{"formula": "baddeleyite-type hafnia", "case": "V_O-H_i associate, charge -2, spin 1/2, on the O site with 4 Hf at a mean 2.20 Å, about C1 symmetry, nucleus: Hf with 1 H at 1.96 Å and 6 O at 2.10 to 2.31 Å, 3.22 Å from the atom with the most spin", "xc": "PBEsol on HSE06 geometries", "integrated spin magnetization in the atom's Voronoi volume [electrons]": 0.143}
{"formula": "the aqueous equilibrium [CrCl2(H2O)4]⁺ + Cl⁻ ⇌ [CrCl3(H2O)3] + H2O", "xc": "ωB97M-V/SMD//B3LYP-D4 with 12 explicit outer waters", "remark": "this method missed its lab check; the method's mean absolute error on like measurements is 1.8 log units", "decadic logarithm of the complexation constant at 25 °C": -4.0, "standard-state reaction Gibbs free energy (25 °C) [kJ mol⁻¹]": 22.8}
{"formula": "amorphous Si3N4 with 4.3×10¹⁴ cm⁻² NH2 and 4.3×10¹⁴ cm⁻² NH", "case": "reaction N-H* + HfCp(NMe2)3 → N-Hf(C5H5)(NMe2)2* + HNMe2 (HfCp(NMe2)3 = (cyclopentadienyl)tris(dimethylamido)hafnium) at a full inhibitor layer of trichloro(propyl)silane (bound by Si(nPr)Cl3 + H* → SiC3H7Cl2* + HCl; 2.6 per nm²), less one molecule per cell,, 1.16 nm² periodic slab model", "xc": "r2SCAN+rVV10", "remark": "one patch of a glass that a learned potential made; the slab has a lower form", "transition-state H-N distance of the reacting pairs, shorter of the two [Å]": 1.04, "max of the two reacting H-N distances at the TS [Å]": 1.78, "transition-state Hf-N distance of the reacting pairs, shorter of the two [Å]": 2.32, "max of the two reacting Hf-N distances at the TS [Å]": 2.80}
{"formula": "amorphous InGaZnO4 (cooled at 270 K/ps)", "case": "Ga atom (bonded to 4 O; 1.91 Å from the defect) at an O vacancy (charge +2; the missing O was bonded to 2 In and 1 Ga; nearest metals Ga at 1.9 Å, In at 2.4 Å, In at 2.6 Å, Ga at 3.5 Å and Ga at 3.5 Å)", "xc": "DFT (r2SCAN)", "remark": "not checked against measurements; a learned potential made the glass; without the cell's charged background, about 0.2 eV higher per unit of positive charge; with the core hole its sign may differ", "ΔEB(Ga 1s, initial state) with respect to the pristine-film Ga average [eV]": 0.84, "change in the atom's initial-state Ga 1s binding energy on introducing the defect [eV]": 0.54}
{"formula": "O-precovered Ru(0001) (0.25 ML, hcp sites, 2×2)", "case": "Br atom (bonded to 3 Ru of the surface) of adsorbed atomic Br, adsorbate coverage of 0.99 per nm²", "xc": "r2SCAN on r2SCAN+rVV10 geometries", "ground-state Bader charge of Br [e]": -0.29, "Bader atomic charge q(Br) in the core-hole final state, hole charge counted [e]": 0.08, "adsorbate Bader electron gain in the core-hole state (overstates charge transfer)": 0.63}
{"formula": "amorphous SiO2 with 4.1 OH per nm²", "case": "reaction aniline → NHPh* + H* (by N-H scission, opening one of the surface's Si-O bonds), 1.45 nm² cell", "xc": "optB88-vdW//r2SCAN+rVV10", "remark": "not checked against measurements; one patch of a glass that a learned potential made; the slab has a lower form", "reaction energy from the separated reactants to the adsorbed products [eV]": -0.56}
{"formula": "H-terminated Si(001)-(2×1) stepped surface whose SB step edges are not rebonded", "case": "reaction Cl(g) + H* → HCl(g) (abstraction by a radical) at a surface Si atom at a step's edge, 4.73 nm² simulation cell", "xc": "HSE06-D3(BJ)//r2SCAN+rVV10", "remark": "r2SCAN+rVV10 missed its lab check on barriers; a barrierless path may exist; an electron probably moves on adsorption; other bonds change too; the surface has already gained unpaired spins", "activation barrier relative to the adsorbed state [eV]": 1.13}
{"formula": "bare TiN(100)", "case": "MoOCl4 adsorbed on a full inhibitor layer of ethanol (bound by EtOH → C2H5O* + ½ H2; 6.7 per nm²), 1.78 nm² cell, gas at 10 Pa", "xc": "transition-state theory on r2SCAN+rVV10", "remark": "not checked against measurements; each molecule is taken to wait as the bound ion; the adsorbed precursor is ionized, so this holds only at about one per cell; with estimated vibrations", "log10 of the equilibrium fractional coverage by the intact molecule at 400 °C, ignoring reactions": -0.4}
{"formula": "Al(C2H5)3 on Al/Sc-terminated Al3Sc(111) with 6.9 preadsorbed Cl atoms/nm²", "case": "periodic surface cell of 1.16 square nanometres", "xc": "rev-vdW-DF2", "maximum Al–C bond distance in the adsorbate [Å]": 2.00, "internal C-C bond length of the adsorbate [Å]": 1.53}
{"formula": "non-crystalline Al2O3 with 7.2 surface OH groups per square nanometer", "case": "reaction [C2H5O]* + HfCl4 → Cl* + [C2H5O]HfCl3 at a full inhibitor layer of ethanol (bound by EtOH + OH* → C2H5O* + H2O; 5.4 per nm²), less one molecule per cell,, 1.11 nm² surface unit cell, gas-phase pressure of 10 Pa", "xc": "transition-state theory on optB88-vdW//r2SCAN+rVV10", "remark": "not checked against measurements; from a constrained structure, not a true saddle; one patch of a glass that a learned potential made; the products lie above the transition state; the slab has a lower form; with estimated vibrations", "log10 of net reaction events per site per second at 150 °C, disregarding competing reactions": -2.6, "log10 of net reaction events per site per second at 250 °C, disregarding competing reactions": 1.6, "log10 of net reaction events per site per second at 350 °C, disregarding competing reactions": 2.8}
{"formula": "a (111) superlattice of perovskite SrTiO3 and SrZrO3", "case": "3 and 1 cation planes in turn, stress-free, space group P-1, pseudocubic axes a ≤ b ≤ c, single domain at 0 K and fixed strain", "xc": "DFT (LDA)", "remark": "the same calculation in r2SCAN+rVV10 missed its lab check; omits the quantum motion that keeps real SrTiO3 non-polar", "Tr(ε_static)/3": 159, "static εr normal to the layers": 110, "static dielectric constant along a": 155, "static relative permittivity along the b axis": 186, "static permittivity parallel to the c axis": 134}
{"formula": "gas-phase oxidative addition CoCp(CO) + SiH2Cl2 → CoH(SiHCl2)Cp(CO)", "xc": "collision-limit rate theory on r2SCAN-D4//ωB97X-D3(BJ)", "remark": "the same calculation in ωB97M-V missed its lab check on rates; no saddle was found, and the real rate may be far lower; needs a change of spin, so may be far slower; may be far slower at low pressure", "base-10 logarithm of an upper bound to the singlet-path bimolecular rate constant in cm³ molecule⁻¹ s⁻¹ at 100 °C in the high-pressure limit": -9.5, "base-10 logarithm of an upper bound to the singlet-path bimolecular rate constant in cm³ molecule⁻¹ s⁻¹ at 200 °C in the high-pressure limit": -9.5, "base-10 logarithm of an upper bound to the singlet-path bimolecular rate constant in cm³ molecule⁻¹ s⁻¹ at 300 °C in the high-pressure limit": -9.5, "base-10 logarithm of an upper bound to the singlet-path bimolecular rate constant in cm³ molecule⁻¹ s⁻¹ at 400 °C in the high-pressure limit": -9.4}
{"formula": "phosphosilicate glass with one P to eight Si (modelled as Si32P4O74)", "case": "one Ar atom, at one cell's lowest site, centred 3.02 Å from the nearest atom of the undisturbed glass, closest contact Ar to O 3.16 Å", "xc": "r2SCAN+rVV10", "remark": "not checked against measurements; the glass is a bond-switching model", "solution energy (relative to the free gas, negative if bound) [eV]": -0.24, "ZPE correction to E_sol [eV]": 0.01}
{"formula": "an adlayer of atomic Br on Al-terminated Al3Ti(110)", "case": "1.4 nm² cell", "xc": "RPBE//rev-vdW-DF2", "remark": "not checked against measurements; the surface itself rearranges", "average formation energy per adsorbate at a coverage of 7.1 nm⁻², relative to gas-phase Br2 [eV]": -1.50}
{"formula": "bixbyite In2O3", "sg": "Ia-3", "case": "N on O's site, charge +2, C1 symmetry, local vibrational mode: the only one, mainly a stretch of O-N", "xc": "DFT (r2SCAN)", "proportion of the vibrational mode's kinetic energy localised on the nitrogen of the defect": 0.54, "mode kinetic energy fraction on O at 1.41 Å from the defect's N": 0.46, "angle of the mode eigenvector to a ⟨110⟩ axis at the defect's nitrogen atom [°]": 5}
{"formula": "wurtzite GaN with Ca on 16.7% of the cation sites and Hf on 16.7% of the cation sites", "case": "stress-free, one quasi-random Ga32Ca8Hf8N48 cell, lowest unconstrained path found for polarization reversal in 48 formula units", "xc": "r2SCAN+rVV10", "remark": "not checked against measurements", "polarization reversal barrier [meV per formula unit]": 73.0}
{"formula": "clean (-111) face of ZrO2 in the monoclinic phase", "case": "N atom (bonded to 2 C and Hf, and to Zr of the surface; one of 2 alike) of intact adsorbed HfCp(NMe2)3, adsorbate coverage of 0.75 per nm²", "xc": "r2SCAN+rVV10", "minimum bond distance r_min(N–C) [Å]": 1.46, "max. N-C bond distance [Å]": 1.47, "d(N–Hf) [Å]": 2.29, "N(adsorbate)-Zr(surface) bond distance [Å]": 2.33, "perpendicular height above the outermost heavy atom of the adsorbate-free substrate [Å]": 1.4}
{"formula": "loss of one H atom from adsorbed SiH2F2 to the Ir(111) surface, leaving SiHF2* and H*", "xc": "harmonic transition-state theory on optB88-vdW//rev-vdW-DF2", "remark": "the same calculation in rev-vdW-DF2 missed its lab check on barriers; it probably has a faster way to split; no saddle, as the path falls straight to the products; a reactant or product has no intact minimum", "log10 of the reverse reaction rate per site in s⁻¹ at unit coverages and 300 °C": 7.6}
{"formula": "formation of [Cu(H2PO4)2(H2O)3] from [Cu(H2PO4)(H2O)4]⁺ and H2PO4⁻ in aqueous solution with loss of H2O", "case": "ligand, in any protonation state: phosphate", "xc": "ωB97M-V/SMD//B3LYP-D4 with 12 explicit outer waters", "remark": "this method missed its lab check; the method's mean absolute error on like measurements is 1.8 log units", "decadic logarithm of the complexation constant at 25 °C": 2.9, "standard-state reaction Gibbs free energy (25 °C) [kJ mol⁻¹]": -16.5}
{"formula": "porous organosilicate glass (SiCOH) with a CH3:Si ratio of 2:3 (Si27C18O45H54 model)", "case": "reaction Si-CH3 + HF → Si-F + CH4 of one molecule with one Si-CH3 bond, at one 1.84 Å bond picked for a low transition state, with the attacked Si bonded to O at 1.62, O at 1.62, O at 1.63 and C at 1.84 Å, and the leaving C to H at 1.09, H at 1.09, H at 1.10 and Si at 1.84 Å at angles of 110°, 111° and 111° to the bond", "xc": "r2SCAN+rVV10", "remark": "not checked against measurements; the glass is a bond-switching model", "insertion energy of the intact molecule from the gas phase to a site beside the bond in the empty glass [eV]": -0.46}
{"formula": "single gas-phase pair of neutral Ca and Cr atoms", "case": "spin treatment: unrestricted, state: lowest found", "xc": "scalar-relativistic ωB97M-V", "remark": "unlike r2SCAN's", "net number of unpaired spins at a separation of 1.1 Å": 2, "net number of unpaired spins at a separation of 1.2 Å": 2, "net number of unpaired spins at a separation of 1.3 Å": 2, "net number of unpaired spins at a separation of 1.4 Å": 2, "net number of unpaired spins at a separation of 1.5 Å": 2, "net number of unpaired spins at a separation of 1.6 Å": 2}
{"formula": "surface reaction PtCl2(CO)2(ads) + SiI3(ads) → PtCl(CO)2(ads) + SiClI3(ads) on Si-terminated PtSi(011) (lattice parameters b < a < c)", "xc": "harmonic transition-state theory on RPBE//rev-vdW-DF2", "remark": "a bond is so stretched that an adsorbate may be little more than its pieces; a pose with a barely broken bond is lower; the path may rise further; only an estimate, as no saddle converged", "log10 of the reverse reaction rate per site in s⁻¹ at unit coverages and 300 °C": 12.0}
{"formula": "a-HfSiO4", "case": "reaction Si-O + H2 → Si-H + H-O of one molecule with one Si-O bond, at a typical Si–O–Si linkage of 133°, breaking bond 1.62 Å, target Si bonded to 4 O, leaving O to 2 Si", "xc": "PBE0-D3(BJ) on r2SCAN+rVV10 geometries", "remark": "barely checked against measurements; a learned potential made the glass; probably about 0.2 eV too low, to judge by coupled cluster on molecules; the search is unsure in glasses with a metal", "reaction barrier measured from the free molecule and the empty glass [eV]": 2.55, "activation energy Ea from the lowest-energy pre-reaction state at the bond [eV]": 2.66}
{"formula": "Ge–Ge scission by HF in aqueous media (germanium modeled as the GeH2(GeH3)–GeH3 cluster)", "case": "1 M etchant, +3 explicit H2O, direct reaction, no adduct formed", "xc": "r2SCAN-D4/SMD//B3LYP-D4", "remark": "this method missed its lab check", "ΔG(separated reactants → reactant complex) at 25 °C [kJ mol⁻¹]": 24.1, "Gibbs free energy of the transition state (Ge–F formation, Ge–Ge cleavage and 4 H transfers) relative to the separated reactants at 25 °C [kJ mol⁻¹]": 153.8, "relative free energy of the product complex (PC) at 25 °C, with the sum of the isolated reactants set to zero [kJ mol⁻¹]": 44.6}
{"formula": "an isolated pair of neutral Ne and I atoms", "case": "lowest electronic state found, relative to the separate atoms", "xc": "scalar-relativistic PBE0", "remark": "not checked against measurements", "energy relative to the separated atoms at R = 1.8 Å [eV]": 4.257, "energy relative to the separated atoms at R = 2 Å [eV]": 2.137, "energy relative to the separated atoms at R = 2.2 Å [eV]": 1.055, "energy relative to the separated atoms at R = 2.4 Å [eV]": 0.510, "energy relative to the separated atoms at R = 2.6 Å [eV]": 0.239, "energy relative to the separated atoms at R = 2.8 Å [eV]": 0.106}
{"formula": "diamond cubic Si", "sg": "Fd-3m", "case": "Ir on Si's site, charge +1", "xc": "DFT (r2SCAN)", "off-centre shift of iridium relative to the lattice site [Å]": 0.00}
{"formula": "ZB Al0.75Sc0.25N:Zn,O (4.17% of cations replaced by Zn, 4.17% of anions by O)", "case": "0 GPa, Al34Sc12Zn2N46O2 quasirandom supercell, single configuration", "xc": "HSE06 on r2SCAN+rVV10 geometries", "remark": "not checked against measurements", "valence band offset relative to the wurtzite phase (anion-aligned) [eV]": -0.23, "CBM offset from the wurtzite phase with alignment at the anions [eV]": -0.81}
{"formula": "gas-phase reaction NiCl2 + H2 → NiHCl + HCl", "xc": "PBE0-D3(BJ)//ωB97M-V", "remark": "not checked against measurements; the saddle lies below the separated products; oxidative addition wasn't searched", "enthalpy of activation, ΔH‡, at T = 298 K for a single step, with separated reactants as the zero of enthalpy [kJ mol⁻¹]": 101.4}
{"formula": "a Ge dangling bond (backed by two Si and one Ge) near the interface of SiO2 on relaxed Si0.5Ge0.5(001)", "case": "0.9 Å into the Si0.5Ge0.5 from interface 1, total charge 0, reaction: Ge• + H2 → Ge-H + H", "xc": "DFT (r2SCAN)", "remark": "one path at one site in one model; the released atom ends up bonded, not free; only H's modes are counted; the same calculation in HSE06 missed its lab check", "change in forward barrier height due to zero-point energy, for hydrogen [eV]": -0.122, "ZPE correction to the forward barrier (D) [eV]": -0.087, "ZPE correction to the reverse activation energy (H) [eV]": -0.191, "zero-point vibrational energy correction to the reverse activation barrier, deuterium isotope [eV]": -0.135, "zero-point vibrational energy (ZPVE) correction to the energy of reaction, with H [eV]": 0.069, "zero-point vibrational energy (ZPVE) correction to the energy of reaction, deuterium case [eV]": 0.048}
{"formula": "Co(CH2CHCH2)(CO)/CoSi(100) adsorption system (Co/Si-terminated, precovered with 12.8 Si atoms nm⁻²)", "case": "periodic surface cell of 1.17 square nanometres", "xc": "RPBE//rev-vdW-DF2", "remark": "the same calculation in rev-vdW-DF2 missed its lab check on clean surfaces", "ΔE_form (ref. Co(s), CH4(g), H2O(g), H2(g)) [eV]": 4.55, "change in adsorption energy relative to the clean surface (positive = weaker binding) [eV]": -0.06}
{"formula": "gaseous CuCl(OH)", "case": "name: chloro(hydroxo)copper", "xc": "ωB97M-V//ωB97X-D3(BJ)", "remark": "a ground state's spin is unsure", "energy of the optimised cation relative to the vertically ionised molecule [eV]": -0.03}
{"formula": "elementary step C2H2* → CHC* + H* on the Si-terminated (011) surface of MnP-type RhSi (axes b < a < c)", "xc": "harmonic transition-state theory on optB88-vdW//rev-vdW-DF2", "remark": "the same calculation in rev-vdW-DF2 missed its lab check on barriers", "log₁₀ of the forward rate constant kf (s⁻¹) at 200 °C": -0.1, "log₁₀ of the forward rate constant kf (s⁻¹) at 300 °C": 2.2, "log₁₀ of the forward rate constant kf (s⁻¹) at 400 °C": 3.9, "log10 of the reverse reaction rate per site in s⁻¹ at unit coverages and 300 °C": 7.7, "log10 of the reactive sticking coefficient at 300 °C": 0.0}